Calculated properties

Q: What does AM05 give for Cu2O [Pn-3m]?
A: The stiffness matrix element C11 is 128.3 GPa, the stiffness matrix element C12 is 123.0 GPa and the stiffness matrix element C44 is -5.12 GPa.
Experiment gives it a C11 of 121 GPa, a C12 of 108.6 GPa (cuprite, 293 K) and a C44 of 13.6 GPa (cuprite, 293 K).

Q: What does PET-OMat-S (machine-learned potential) give for PbHgS$_2$ [P$\bar{4}$m2] (remark: doubtful: the cell is unstable against strain in DFT)?
A: The stiffness matrix element C11 is 51.70 GPa, the stiffness matrix element C12 is 31.61 GPa, the stiffness matrix element C13 is 37.84 GPa, the stiffness matrix element C33 is 49.33 GPa and the stiffness matrix element C44 is -13.40 GPa.

Task: estimate the PET-OMat-S (machine-learned potential) result for W$_3$Nb$_4$ [R3m].
Answer: stiffness matrix element C11 251.9 GPa, stiffness matrix element C12 190.1 GPa, stiffness matrix element C13 158.4 GPa, stiffness matrix element C33 288.8 GPa and stiffness matrix element C44 -54.44 GPa

Task: estimate the PBEsol result for face-centered cubic Nb (remark: doubtful: the cell is unstable against strain in DFT).
Answer: stiffness matrix element C11 -26.76 GPa, stiffness matrix element C12 277.4 GPa and stiffness matrix element C44 -62.50 GPa

Q: What does MACE-MPA-0 (machine-learned potential) give for Cs$_2$Mn$_3$N$_2$Se [P6/mmm] (remark: not the ground state)?
A: The stiffness matrix element C11 is 58.17 GPa, the stiffness matrix element C12 is 55.50 GPa, the stiffness matrix element C13 is 5.60 GPa, the stiffness matrix element C33 is 20.43 GPa and the stiffness matrix element C44 is -4.00 GPa.

Task: estimate the PET-OMAD-S (machine-learned potential) result for CdSnPSb [R3m].
Answer: stiffness matrix element C11 48.91 GPa, stiffness matrix element C12 54.77 GPa, stiffness matrix element C13 34.75 GPa, stiffness matrix element C33 78.12 GPa and stiffness matrix element C44 15.34 GPa

Q: What does SevenNet-l3i5 (machine-learned potential) give for S [P3$_1$21]?
A: The stiffness matrix element C11 is 4.11 GPa, the stiffness matrix element C12 is 1.60 GPa, the stiffness matrix element C13 is 0.57 GPa, the stiffness matrix element C33 is 50.05 GPa and the stiffness matrix element C44 is -0.11 GPa.

Task: estimate the PBEsol result for NbMg [Pm-3m] (remark: doubtful: the cell is unstable against strain in DFT).
Answer: stiffness matrix element C11 39.85 GPa, stiffness matrix element C12 132.6 GPa and stiffness matrix element C44 69.75 GPa

Task: estimate the PET-OMat-S (machine-learned potential) result for LiHgSnSb$_2$ [P$\bar{4}$m2].
Answer: stiffness matrix element C11 24.48 GPa, stiffness matrix element C12 49.34 GPa, stiffness matrix element C13 23.68 GPa, stiffness matrix element C33 27.54 GPa and stiffness matrix element C44 7.38 GPa

Q: What does MACE-MPA-0+D3(BJ) (machine-learned potential) give for AgCoO$_2$ [R$\bar{3}$m] (remark: doubtful: the cell is unstable against strain in DFT)?
A: The stiffness matrix element C11 is 253.6 GPa, the stiffness matrix element C12 is 99.86 GPa, the stiffness matrix element C13 is 101.5 GPa, the stiffness matrix element C33 is 200.5 GPa and the stiffness matrix element C44 is -21.83 GPa.

Q: What does PBE give for W [Fm-3m] (remark: doubtful: the cell is unstable against strain in DFT)?
A: The stiffness matrix element C11 is 74.05 GPa, the stiffness matrix element C12 is 389.7 GPa and the stiffness matrix element C44 is -140.2 GPa.

Task: estimate the PET-OMat-S (machine-learned potential) result for InIr [Pm$\bar{3}$m] (remark: doubtful: the cell is unstable against strain in DFT).
Answer: stiffness matrix element C11 155.7 GPa, stiffness matrix element C12 183.9 GPa and stiffness matrix element C44 79.84 GPa

Q: What does PBE+D3(BJ) give for ZnSnO2 [P4mm] (remark: doubtful: the cell is unstable against strain in DFT)?
A: The stiffness matrix element C11 is 90.45 GPa, the stiffness matrix element C12 is 83.82 GPa, the stiffness matrix element C13 is 9.53 GPa, the stiffness matrix element C33 is 20.30 GPa, the stiffness matrix element C44 is -5.18 GPa and the VRH shear modulus G is 12.53 GPa.

Q: What does PET-OMAD-S (machine-learned potential) give for AlCu [Pm-3m]?
A: The stiffness matrix element C11 is 112.1 GPa, the stiffness matrix element C12 is 123.4 GPa and the stiffness matrix element C44 is 61.64 GPa.

Task: estimate the PET-MAD-S 1.6 (machine-learned potential) result for LiPdZn$_2$ [Fm$\bar{3}$m] (under 5 GPa pressure).
Answer: stiffness matrix element C11 108.3 GPa, stiffness matrix element C12 111.0 GPa and stiffness matrix element C44 70.06 GPa

Q: What does SevenNet-0 (machine-learned potential) give for WC [Fm-3m] (on the lattice of TaC)?
A: The stiffness matrix element C11 is 300.2 GPa, the stiffness matrix element C12 is 286.5 GPa and the stiffness matrix element C44 is -33.01 GPa.

Q: What does MACE-MPA-0 (machine-learned potential) give for Ca$_2$TiSnO$_6$ [Fm$\bar{3}$m] (remark: doubtful: the cell is unstable against strain in DFT)?
A: The stiffness matrix element C11 is 310.5 GPa, the stiffness matrix element C12 is 93.37 GPa and the stiffness matrix element C44 is -316.1 GPa.

Q: What does PET-OMat-S (machine-learned potential) give for PbMgSSe [P3m1]?
A: The stiffness matrix element C11 is 44.57 GPa, the stiffness matrix element C12 is 28.96 GPa, the stiffness matrix element C13 is 33.88 GPa, the stiffness matrix element C33 is 55.37 GPa and the stiffness matrix element C44 is -3.65 GPa.

Q: What does PBEsol give for NiMo [P$\bar{6}$m2] (remark: doubtful: the cell is unstable against strain in DFT)?
A: The stiffness matrix element C11 is 270.4 GPa, the stiffness matrix element C12 is 319.4 GPa, the stiffness matrix element C13 is 151.4 GPa, the stiffness matrix element C33 is 433.7 GPa and the stiffness matrix element C44 is 96.91 GPa.

Task: estimate the MACE-MPA-0 (machine-learned potential) result for Ni$_2$PdSn [Fm$\bar{3}$m].
Answer: stiffness matrix element C11 155.9 GPa, stiffness matrix element C12 156.8 GPa and stiffness matrix element C44 87.02 GPa

Q: What does EAM (force field) give for TiPtAl2 [Fm-3m] (on the lattice of TiNiAl2)?
A: The stiffness matrix element C11 is 71.25 GPa, the stiffness matrix element C12 is 122.1 GPa and the stiffness matrix element C44 is 46.73 GPa.

Q: What does r²SCAN give for Ge$_3$Sb$_4$ [P6$_3$/m]?
A: The stiffness matrix element C11 is 43.52 GPa, the stiffness matrix element C12 is 19.87 GPa, the stiffness matrix element C13 is 24.15 GPa, the stiffness matrix element C33 is 64.46 GPa and the stiffness matrix element C44 is -5.30 GPa.

Q: What does SevenNet-l3i5+D3(BJ) (machine-learned potential) give for LaLuO$_3$ [P3m1]?
A: The stiffness matrix element C11 is 201.7 GPa, the stiffness matrix element C12 is 150.4 GPa, the stiffness matrix element C13 is 84.67 GPa, the stiffness matrix element C33 is 150.1 GPa and the stiffness matrix element C44 is 64.20 GPa.

Task: estimate the PBEsol result for κ-Fe$_3$AlC [Pm$\bar{3}$m] (remark: doubtful).
Answer: stiffness matrix element C11 488.6 GPa, stiffness matrix element C12 111.5 GPa, VRH Poisson's ratio 0.307 and longitudinal sound velocity v$_l$ (polycrystalline) 7.554 km/s